DFT results

Q: What does HSE06 on r²SCAN geometries give for a Ga atom (neighbours O at 1.80, 1.80 and 1.86 Å; nearest metal Ga at 3.04 Å; 1.74 Å from the defect) at an O vacancy (charge +1; the missing O was bonded to 2 In and 1 Ga; nearest metals Ga at 1.7 Å, In at 2.0 Å, In at 2.1 Å, In at 3.1 Å and Ga at 3.2 Å) in amorphous indium gallium zinc oxide with an atomic ratio of In:Ga:Zn = 4:2:3 (remark: a learned potential made the glass; this form is never the stable one in HSE06)?
A: The net s spin on the atom (in its PAW sphere) is 0.030 electrons, the net p spin on the atom (in its PAW sphere) is 0.045 electrons and the net d spin on the atom (in its PAW sphere) is 0.010 electrons.

Q: What does ωB97M(2)//PBE0-D3(BJ) give for the gas-phase reaction ZrEt(OMe)3 → ZrH(OMe)3 + C2H4 (remark: not checked against measurements)?
A: The activation enthalpy at 298 K (one step) is 139.0 kJ/mol.

Q: What does HSE06 ΔSCF give for a Zn atom (bonded to 4 O at 1.87 to 2.26 Å; 2.3 Å from the defect's centre; 0.8 Å into the amorphous InGa3Zn2O8 from the interface) at a Ga vacancy with added 2 H (charge -1; 2.4 Å into the amorphous InGa3Zn2O8 from the interface) in a stack of non-crystalline Al2O3 layer over a non-crystalline InGa3Zn2O8 underlayer (remark: atoms' shifts narrowly missed their lab check; one small model of the interface; includes a wider rearrangement of the stack)?
A: The core-level Zn 2p binding-energy shift (relative to the same atom without the defect) is -0.49 eV.

Q: What does rev-vdW-DF2//r²SCAN+rVV10 give for initially bare Al(110), after adsorbing 1.1 I per nm² (0.90 nm² cell) (remark: r2SCAN+rVV10 missed its lab check on level shifts)?
A: The work function is 4.38 eV and the change in work function from the unmodified surface is 0.12 eV.

Task: estimate the ωB97M-V without VV10//ωB97X-D3(BJ) result for gaseous Ir(allyl)(CO) (name: (allyl)(carbonyl)iridium).
Answer: dipole moment 2.19 D

Q: What does rev-vdW-DF2 give for a 7-layer-thick WS2 film stacked AbA-BcB-CaC-AbA-BcB-CaC-AbA (stacking notation starts at the bottom, capitals mark anions) (remark: not checked against measurements)?
A: The mean electrostatic potential at layer 2's atoms minus layer 1's (from the bottom) is -52.3 mV, the mean electrostatic potential at layer 3's atoms minus layer 2's (from the bottom) is -61.0 mV, the mean electrostatic potential at layer 4's atoms minus layer 3's (from the bottom) is -61.1 mV, the mean electrostatic potential at layer 5's atoms minus layer 4's (from the bottom) is -61.0 mV, the mean electrostatic potential at layer 6's atoms minus layer 5's (from the bottom) is -61.1 mV and the mean electrostatic potential at layer 7's atoms minus layer 6's (from the bottom) is -68.8 mV.

Q: What does r²SCAN-D4//ωB97X-D3(BJ) give for gaseous C2HCl3 (name: trichloroethylene) (remark: not checked against measurements)?
A: The anion vertical detachment energy is 2.89 eV.

Q: What does rev-vdW-DF2//r²SCAN+rVV10 give for the reaction RuO4 → RuO4* (with its Ru=O added across a bond of the surface's Si, which opens) on dehydrated amorphous SiO2 with 1.4 free OH groups per nm² and strained, exposed Si atoms (cell footprint 1.45 nm²) (remark: not checked against measurements; one patch of a glass that a learned potential made; the slab has a lower form)?
A: The reaction energy (from the separated reactants to the adsorbed products) is -0.73 eV.

Task: estimate the RPBE//rev-vdW-DF2 result for CH3CH2OH adsorbed on the Mo(110) surface precovered with 1.8 × 10^14 CH2CHCHCH2/cm² (1.12 nm² of surface per periodic cell) (remark: the same calculation in rev-vdW-DF2 missed its lab check on clean surfaces).
Answer: adsorption energy (negative if bound) 0.04 eV and change in adsorption energy from the clean surface (positive if weaker) 0.18 eV

Q: What does PBEsol give for Ir_Al in corundum (aluminum oxide) (charge-neutral)?
A: The distance from Ir to O (the 6 nearest O) is 2.03 Å and the stretching force constant between Ir and O (the 6 nearest O) is 14.6 eV/Å².

Task: estimate the PBE0-D3(BJ)/SMD//B3LYP-D4 with no outer waters result for the aqueous conversion of [Pt(SO4)(H2O)3] (square planar, singlet, ligand bound by 1 sulfuryl O) to [Pt(SO4)(H2O)2] (square planar, singlet, ligand bound by 2 sulfuryl O) (balanced by liquid water; ligand, in any protonation state: sulfate) (remark: not checked against measurements).
Answer: standard Gibbs energy change at 25 °C 10.1 kJ/mol

Task: estimate the HSE06 result for a regular arsenic-arsenic bond near the interface of Al2O3 with the arsenic-terminated (001) face of In0.5Ga0.5As (1.2 Å into the In0.5Ga0.5As from interface 1, the upper As-terminated (001) face of In0.5Ga0.5As against Al2O3, total charge +1, reaction: among the atoms of As-H-As, a step that breaks As-As and As-H and forms As-As, O-H and Al-O) (remark: one path at one site in one model; a more direct path may be much lower; more than one step, with one saddle converged; not checked against measurements).
Answer: forward barrier 2.38 eV

Task: estimate the ωB97M-V/SMD//B3LYP-D4 result for the second intermediate in the aqueous cleavage of the Si-O bond of Si(OH)2F-OSi(OH)3 (a cluster model of SiO2) by H2F3⁻ (3 further explicit waters, etchant at 1 mol/L, associative path; at this point: adduct).
Answer: Si-O Wiberg bond order (bond to the leaving group) 0.36, intrinsic atomic orbital charge on the central Si 1.98 e and intrinsic atomic orbital charge on the leaving O -0.88 e

Task: estimate the ωB97M(2) with measured sublimation enthalpies and rev-vdW-DF2's formation energy of the solid result for the reaction TiCpCl3(g) + 2 SiCl4(g) + 8 H2(g) → TiSi2(s) + 5/2 C2H4(g) + 11 HCl(g) (remark: the same calculation in ωB97M-V missed its lab check).
Answer: reaction enthalpy at 298 K 8.66 eV

Task: estimate the PBEsol result for Rh/Rh(111), single adatom at an A-type step with alternating Rh and W edge atoms (remark: the same calculation in r2SCAN+rVV10 missed its lab check on metal adatoms; the added element's arrangement is assumed).
Answer: adsorption energy at the step's foot, from the free atom (negative if bound) -6.755 eV

Task: estimate the PBEsol on HSE06 geometries result for a nearest-neighbor v_Si–v_N pair in disilicon dinitride oxide (space group Cmc21, #36) (charge 0, spin 1/2, about C1 symmetry, nucleus: Si with 1 O at 1.62 Å and 3 N at 1.72 to 1.74 Å, 4.26 Å from the atom with the most spin) (remark: the isotropic part lacks core polarization).
Answer: isotropic ²⁹Si hyperfine coupling a 2.10 MHz and axial ²⁹Si hyperfine coupling b (A∥ = a + 2b) -0.15 MHz